SrCO3 in Pnma | DFT (PBE) | formation enthalpy: -2.26 eV per atom; vs measured: formation enthalpy -1218.7 kJ/mol (strontianite, 298 K)
LiMnFeO4 in Imma | DFT (PBE) | cell volume per atom: 9.8 Å^3/atom
orthorhombic LiLaSn₂ in Cmcm | r2SCAN meta-GGA | ρ: 6.28 g cm⁻³ | energy relative to competing phases: -19 meV atom⁻¹ | atomization energy per atom: 3.72 eV per atom | density of states at the Fermi energy: 0.26 per eV per atom
triclinic K₂SbCl₆ in P1̄ | r2SCAN meta-GGA | formation enthalpy: -1.54 eV per atom